Simulation summary

Ti5CN3 (R3m) by r²SCAN, for its lowest face => surface energy γ 1.74 J/m^2, electron work function 3.28 eV
GeSe₄Si (I4̄, #82) by HSE06 => calculated minimum vertical gap between the valence and conduction bands 3.07 eV
hcp Rh (P63/mmc) by r2SCAN => shear modulus of elasticity 111 GPa, elastic modulus 294 GPa [observed: Rh (Fm-3m): shear modulus 153 GPa, Young's modulus 386 GPa (293 K, 99% purity)]
MgHg2Te3 (Cc) by r²SCAN+rVV10 => magnetic moment 0.00 μ_B/atom
O₂₄P₁₂W (P1̄, #2) by r2SCAN => average volume per atom 12.7 Å³/atom
Ca₂₄O₃₂PtSn₃ (Pm3̄m, #221) by r²SCANh => calculated energy band gap 4.08 eV
Bi₂Te₃ (P3̄1c, #163) by r²SCAN+D4 => exfoliation energy per unit area 11.1 meV Å⁻²
AsBO₆Si (P2₁, #4) by r²SCAN+rVV10 => magnetic moment 0.00 μ_B/atom
HfSbSc (P4/nmm, #129) by r2SCAN => crystallographic density Dx 8.37 g/cm³, formation energy ΔEcp relative to the most competing phases 18 meV per atom, cohesive energy 5.07 eV per atom, N(EF) 0.82 per eV per atom
BaO (F-43m), (211) surface by r2SCAN => surface formation energy 0.60 J/m^2
F₂O₂Sn₃ (Cmc2₁, #36), H interstitial by r²SCAN+rVV10, against HSE06's band edges => defect formation energy of interstitial hydrogen in the +1 charge state for EF at the top of the valence band 0.96 eV
C₈Sc₃Ta₄Ti (R3̄m, #166) by r2SCAN => enthalpy of formation -0.85 eV per atom